Simulation summary

When Lu₂MgHfO₆ [R3̄] (ion: Cu, by: interstitial, directions: 1) is calculated with a learned potential (on structures that it relaxed and DFT didn't), the MLIP migration barrier of interstitial Cu along the lowest-energy path is 1.78 eV.
When La₄Ti₃O₁₂ [P2₁/c] (ion: Cu, by: interstitial, directions: 1) is calculated with a learned potential (on structures that it relaxed and DFT didn't), the MLIP migration barrier of interstitial Cu along the lowest-energy path is 2.91 eV.
When NaBaScWO₆ [F4̄3m] (ion: Cu, by: interstitial, directions: 1) is calculated with a learned potential (on structures that it relaxed and DFT didn't), the MLIP migration barrier of interstitial Cu along the lowest-energy path is 2.60 eV.
When Ni₈Cr₂O₁₁ [P1̄] (ion: Cu, by: interstitial, directions: 1) is calculated with a learned potential (on structures that it relaxed and DFT didn't), the MLIP migration barrier of interstitial Cu along the lowest-energy path is 4.52 eV.
When Mg₃V₂O₈ [P4₃32] (ion: Cu, by: interstitial, directions: 1) is calculated with a learned potential (on structures that it relaxed and DFT didn't), the MLIP migration barrier of interstitial Cu along the lowest-energy path is 2.29 eV.
When MgSn2O5 [Cmcm] (ion: Cu, by: interstitial, directions: 1) is calculated with a learned potential (on structures that it relaxed and DFT didn't), the MLIP migration barrier of interstitial Cu along the lowest-energy path is 1.37 eV.
We ran a learned potential (on structures that it relaxed and DFT didn't) on NiSnO₃ [R3c] (ion: Cu, by: interstitial, directions: 1) and found that its MLIP migration barrier of interstitial Cu along the lowest-energy path is 1.26 eV.
We ran a learned potential (on structures that it relaxed and DFT didn't) on AlCrV₂O₆ [R3] (ion: Cu, by: interstitial, directions: 1) and found that its MLIP migration barrier of interstitial Cu along the lowest-energy path is 1.86 eV.